Calculated properties

[LDA] PdSeO3, neutral O monovacancy (VO) (3-fold site) in a sheet, 20-site supercell: computed largest gap near EF = 1.270 eV, computed HOMO-LUMO gap = 0.818 eV
[PBE] Al2Pd (space group Fm-3m): ΔHf = -0.61 eV atom⁻¹
[PBE+D3(BJ)] Ga2AlP2Sb (space group P3m1), neutral Sb-on-Al antisite, 24-atom cell, from the pure elements (remark: doubtful: it includes the strain energy of another functional's geometry): defect formation enthalpy ΔHf = 2.66 eV
[r2SCAN+D3(BJ)] ordered W0.5Mo0.5Se2 (space group P-6m2), neutral Se monovacancy (VSe) (next to 3 W), 24-atom simulation cell, with respect to the elemental phases: defect formation enthalpy ΔHf = 3.33 eV
[LDA] GaAlB2N4 (space group P3m1): ΔHf = -1.07 eV atom⁻¹
[HSE06@PBE] LiBeAs, (100) film, about 9 Å thick (on the ordered crystal's own axes): computed band gap Eg = 1.70 eV
[AM05] Al3PAs2 (space group P3m1), neutral antisite As on the P sublattice (AsP), 24-atom simulation cell, with respect to the elemental phases (remark: doubtful: it includes the strain energy of another functional's geometry): defect formation enthalpy ΔHf = 0.18 eV
[PBE+D3(BJ)] HfTeS2 (space group P21/m), 2D sheet, thickness 1 layer (remark: doubtful): electronic density of states near the Fermi level (within about 0.2 eV) = 0.132 states/eV per atom